Computed values

PBEsol on rescaled r2SCAN geometries run on Si2Ti (Cmcm, No. 63), freestanding nanowire (growth direction [100], diameter 0.55 nm), 6 atoms per unit cell, composition Ti2Si4 (remark: not checked against measurements) finished: excess energy over the bulk crystal (0 K) = 1.488 eV/atom, excess energy per nominal surface area (0 K) = 2.36 J/m²
r2SCAN ΔSCF on r2SCAN+rVV10 geometries run on bare RuAl(110), C atom (bonded to 3 H and C) of intact adsorbed BuSH, coverage 1.00 per nm² (remark: not checked against measurements; at best metastable, as a reacted form is lower) finished: core-level C 1s binding-energy shift (relative to C bonded to 3 H and C in gaseous BuSH, after adding the adsorbate-free surface's work function) = -1.35 eV, initial-state part of the C 1s shift (relative to C bonded to 3 H and C in gaseous BuSH, after adding the adsorbate-free surface's work function) = 1.14 eV, final-state (screening) part of the C 1s shift (relative to C bonded to 3 H and C in gaseous BuSH, after adding the adsorbate-free surface's work function) = -2.49 eV
r2SCAN+rVV10 run on rutile TiO2 with 2 Al for Ti and 1 O vacancy in 8 formula units, lowest arrangement found, (001) film at -2% biaxial strain, space group Cm (remark: not checked against measurements) finished: mean bond length of Al = 1.860 Å, shortest bond of Al = 1.780 Å, effective coordination number of Al = 5.5, largest displacement of Al from its ideal site = 0.28 Å, mean bond length of Ti = 1.918 Å, shortest bond of Ti = 1.758 Å
rev-vdW-DF2 run on Al(C2H5)3* → Al(C2H5)2* + C2H5* on Al-terminated Al3Ta(110) (remark: this method puts whole depositions too far uphill) finished: reaction energy (each species adsorbed separately) = 0.13 eV
CCSD(T)//ωB97X-D3(BJ) run on gas-phase ion-pair formation e⁻ + iPrCpH → C8H11⁺ (SMILES C[C](C)C1=CC=CC1) + H⁻ + e⁻, parent molecule: 1-isopropylcyclopentadiene (remark: not checked against measurements) finished: thermochemical threshold energy at 0 K = 9.00 eV
DD-r2SCAN run on cubic diamond (C), monovacancy, total magnetic moment 3 μB for q = -1 and 2 μB for q = -2 finished: transition level above valence band (-1/-2) = 4.99 eV, transition level below conduction band (-1/-2) = 0.59 eV
PBE0-D3(BJ)//ωB97X-D3(BJ) run on gas-phase dissociative ionization e⁻ + W(O)Me2 → W(O)Me + CH3⁺ + 2 e⁻ (remark: not checked against measurements; a ground state's spin is unsure) finished: thermochemical threshold energy at 0 K = 13.24 eV
r2SCAN + T-matrix and Boltzmann transport run on β-CSi, Be-on-Si substitution, defect charge -1, spin moment 1 μ_B, 1×10²⁰ defects per cm³, phonon-electron scattering not included (remark: this method missed its lab check on dopants that give free carriers; the defect's scattering is probably a little low; leaves out scattering by the defect's spin or reorientation; may not be converged in the phonon mesh) finished: lattice thermal conductivity at 300 K (with only the defect's force-constant change) = 268 W/(m K)